compound; symmetry; case; theory; remark; result
hydrogenated amorphous silicon carbonitride (SiCN:H) with 39% H (modelled as Si36N22C28H54); -; reaction Si-C + CH3OH → Si-OCH3 + H-C of one molecule with one Si-C bond, at one 1.89 Å bond picked as typical, with the attacked Si bonded to 3 N and 1 C, and the leaving C to 2 H and 2 Si at angles of 107°, 110° and 115° to the bond, in the product; r2SCAN+rVV10; the glass is a bond-switching model; "separation between the Si under attack and the departing C 3.47 angstrom; Si···O separation of the attacked centre and the guest molecule's O 1.64 angstrom; separation of the migrating hydrogen from the molecule-derived oxygen 2.35 angstrom; distance between the leaving C and the transferred H 1.09 angstrom"
ruthenium monoaluminide; Pm-3m, no. 221; Ru randomly substituted for Al, concentration 6% on the aluminum sublattice, 2.8 per 100 sites overall; DFT-PBEsol; -; "root-mean-square displacement of atoms from their ideal lattice positions 0.03 angstrom; largest principal strain against the perfect crystal at equal volume (in any cell, uncertain by up to 2 points) 0.2 %"
vanadium disilicide; P6_222, no. 180; Cu_V; RPBE; not checked against measurements; "defect formation energy relative to the lowest-energy Cu site at the V-rich limit where a native defect becomes spontaneous 2.64 eV; defect formation energy relative to the lowest-energy Cu site at the Si-rich limit where a native defect becomes spontaneous 0.00 eV; E_f − E_f,min for Cu sites at mid-range chemical potentials 0.21 eV"
amorphous SiO2 surface with an OH density of 4.1 nm⁻²; -; "reaction [C5H12O2Si]H* + RuO4 → [C5H12O2Si]ORuO2(OH)* at a full inhibitor layer of trimethoxy(propyl)silane (bound by Si(nPr)(OMe)3 + H* → SiC5H13O2* + CH4O; 2.8 per nm²), less one molecule per cell,, 1.45 nm² slab cell, gas phase at 10 Pa"; transition-state theory on r2SCAN+rVV10; "not checked against measurements; one patch of a glass that a learned potential made; the slab has a lower form; with estimated vibrations"; "Arrhenius activation energy for reaction from the adsorbed state (250 °C) 0.81 eV; log10 of the pre-exponential factor for the reaction from the adsorbed state in s⁻¹ at 250 °C 11.3; log10 of the surface reaction rate constant relative to the adsorbed state, k in s⁻¹, T = 250 °C 3.5; log10 of the reverse rate constant in s⁻¹ at 250 °C -6.0; log10 of the reaction probability at 250 °C -6.4"
V interstitial in a-WN; -; inserted into the largest voids, then relaxed, average over sites; RPBE on r2SCAN geometries; "not checked against measurements; a learned potential made the glass"; heat of solution relative to bulk V -0.76 eV
In-Ga-O in the amorphous phase (In:Ga at. ratio 3:1); -; "In atom (bonded to 5 O and 1 H; to 6 O without the defect; 2.25 Å from the defect) at an O vacancy holding two H (charge +2; as one H on metal and a hydroxyl; the missing O was bonded to 3 In; nearest metals In at 1.8 Å, In at 2.2 Å, In at 2.3 Å, In at 3.7 Å and In at 3.7 Å)"; DFT (r2SCAN); "not checked against measurements; a learned potential made the glass; without the cell's charged background, about 0.2 eV higher per unit of positive charge; with the core hole its sign may differ"; "initial-state In 1s core-level binding energy shift relative to the In average in the defect-free film 0.20 eV; initial-state In 1s core-level shift (CLS) from the same atom's binding energy in the pristine structure 0.68 eV"
pristine α-Al2O3(0001); -; O atom (bonded to H and O, and to Al of the surface) of intact adsorbed H2O2, at a coverage of 0.73/nm²; r2SCAN ΔSCF on r2SCAN+rVV10 geometries; less sure, as electrons probably drifted into a level that the hole pulls down; "oxygen 1s ionisation energy referred to the adsorbate-free surface's vacuum level after calibration against a single measured line 540.77 eV; O 1s binding energy shift relative to the substrate peak 5.43 eV; O 1s core-level shift from the substrate line (final-state part only) 0.78 eV"
the gas-phase reaction Zr(CF3)(OMe)3 → Zr(CF3)(OMe)2 + OMe; -; -; r2SCAN-D4//PBE0-D3(BJ); "not checked against measurements; a species has a lower, rearranged form"; BDE at 298 K 451.5 kJ/mol
copper; Fm-3m, no. 225; [001]-oriented step edge on the (110) face, stepped (650) face without reconstruction, monolayer steps, 13.9 Å terrace width, mean of the 11-coordinate Cu atoms counting bonds up to 3.03 Å; DFT-PBEsol; -; "displacement Δz from the ideal bulk site along the outward normal of the vicinal surface 0.04 angstrom; average change from bulk in the lengths of bonds to neighboring atoms -0.4 %; centroid of the occupied d-projected DOS with respect to E_F -2.81 eV"
surface reaction MoO(NH)(OH)Cl(ads) → MoO(OH)Cl(ads) + NH(ads) on Mo/N-terminated β-Mo2N(001); -; -; rev-vdW-DF2; -; "d(Mo–N) at the transition state for the bond being cleaved 2.74 angstrom; magnitude of the imaginary vibrational wavenumber at the saddle point, slab kept rigid 176 cm^-1; q_Bader(ads) at the TS -1.70 e; ΔZPE‡ (forward) -0.02 eV"
L10 CuAu; P4/mmm, no. 123; single-crystalline, (111) top surface, in-plane current with I ⟂ [1-10], specularity parameter p = 0 at all surfaces; RPBE + a Boltzmann size-effect model; "not checked against measurements; its bulk resistivity comes from a calculation that missed its lab check; the lattice has imaginary phonons at 295 K in one or more functionals"; "ρ_film (5 nm, 295 K) 11.6 uOhm cm; ρ_film (10 nm, 295 K) 7.88 uOhm cm; ρ_film (20 nm, 295 K) 5.74 uOhm cm"
gas-phase dissociation SnMe3(SiCl3)⁻ → SnMe3 + SiCl3⁻; -; -; ωB97M-V//ωB97X-D3(BJ); not checked against measurements; fragmentation energy at 0 K 0.56 eV
splitting of COOH* into co-products CO* and OH* on the (110) face of tungsten; -; -; rev-vdW-DF2; -; "d(C–O) at the transition state for the bond being cleaved 1.83 angstrom; magnitude of the imaginary vibrational wavenumber at the saddle point, slab kept rigid 341 cm^-1; q_Bader(ads) at the TS -1.11 e; ΔZPE‡ (forward) -0.07 eV"
titanium disilicide; Fddd, no. 70; C54 structure, axes b < a < c, in biaxial tension in (010), equal strains in the plane, free along its normal; DFT-PBEsol; -; "average biaxial true stress at 0.8% equibiaxial strain 2.99 GPa; average biaxial true stress at 2% equibiaxial strain 7.04 GPa; average biaxial true stress at 4% equibiaxial strain 12.7 GPa; average biaxial true stress at 6% equibiaxial strain 17.0 GPa; average biaxial true stress at 8% equibiaxial strain 20.1 GPa"
the gas-phase reaction HfF2Cl2 → HfFCl2 + F; -; -; CCSD(T)//PBE0-D3(BJ); not checked against measurements; BDE at 298 K 668.7 kJ/mol
the gas-phase dissociative electron attachment e⁻ + HfCp2F → HfCp2 + F⁻; -; -; B2GP-PLYP-D3(BJ)//ωB97X-D3(BJ); "not checked against measurements; a ground state's spin is unsure"; 0 K thermochemical limit for the reaction 3.49 eV
RuSb (ruthenium antimonide); Pnma, no. 62; -; DFT (r2SCAN); not checked against measurements; "spin-summed Fermi surface area 24.9 Å⁻²; mean Fermi velocity v_F 3.65 ×10⁵ m/s; DOS at E_F 0.995 states/(eV atom)"
amorphous HfO2 surface with an OH density of 6.7 nm⁻²; -; "tetrakis(ethylmethylamido)hafnium adsorbed on a full inhibitor layer of (dimethylamino)trimethylsilane (bound by SiMe3(NMe2) + H* → SiC3H9* + C2H7N; 2.5 per nm²), less one molecule per cell,, cell footprint 1.19 nm²"; r2SCAN+rVV10; "not checked against measurements; crowded by its periodic images; one patch of a glass that a learned potential made"; adsorption energy for molecular (undissociated) adsorption, negative if favourable -1.21 eV
gas-phase reaction [Pb(NMe2)2]2 → 2 Pb(NMe2)2; -; -; PBE0-D3(BJ); not checked against measurements; "dissociation enthalpy at 298 K 138.7 kJ/mol; reaction entropy change at 298 K, 1 bar 209 J/(mol K)"
amorphous Ta2O5 surface with an OH density of 4.7 nm⁻²; -; "reaction O-H* + Hf(NMe2)4 → O-Hf(NMe2)3* + HNMe2 (Hf(NMe2)4 = tetrakis(dimethylamido)hafnium) at a full inhibitor layer of ethanol (bound by EtOH + OH* → C2H5O* + H2O; 4.7 per nm²), less one molecule per cell,, 1.27 nm² slab cell, gas phase at 10 Pa"; transition-state theory on rev-vdW-DF2//r2SCAN+rVV10; "not checked against measurements; an upper limit; one patch of a glass that a learned potential made; the slab has a lower form; with estimated vibrations"; log10 of the reaction probability at 250 °C 0.0
AgTaO3 perovskite; -; fully relaxed, R-3c, pseudocubic setting, a ≤ b ≤ c; PBEsol on r2SCAN+rVV10 geometries; this method missed its lab check; "clamped-ion permittivity ε_∞,a 6.85; ε_∞ (E ∥ b) 6.85; high-frequency dielectric constant along c 6.89"
nickel monoaluminide; Pm-3m, no. 221; free-standing [110] NW (diameter 0.47 nm), 6 atoms per unit cell, composition Al3Ni3, T = 300 K, transport along the wire axis; DFT (r2SCAN); "not checked against measurements; magnetic here, unlike the bulk, perhaps spuriously; functionals differ widely on its moments; its moments gain little, and may vanish with more k-points"; "ballistic electrical conductance for a chemical potential shift of -0.2 eV 3.07 G₀; ballistic electrical conductance for a chemical potential shift of -0.1 eV 3.34 G₀; ballistic electrical conductance for a chemical potential shift of +0.1 eV 3.22 G₀; ballistic electrical conductance for a chemical potential shift of +0.2 eV 3.77 G₀"
the gas-phase reaction CH3CH2C(O)CHCHCCH → CH2C(O)CHCHCCH + CH3; -; -; ωB97M-V//PBE0-D3(BJ); not checked against measurements; molar enthalpy of reaction at 298 K 352.5 kJ/mol
α-Ga2O3; R-3c; Cu on Ga's site; DD-RSH-CAM; -; "nearest-neighbour Cu–O distance, charge state +2 1.91 angstrom; magnitude of the Cu displacement from its lattice site for defect charge +2 0.26 angstrom; nearest-neighbour Cu–O distance, charge state +1 1.93 angstrom; magnitude of the Cu displacement from its lattice site for defect charge +1 0.18 angstrom; nearest-neighbour Cu–O distance, charge state 0 1.95 angstrom; magnitude of the Cu displacement from its lattice site for defect charge 0 0.08 angstrom"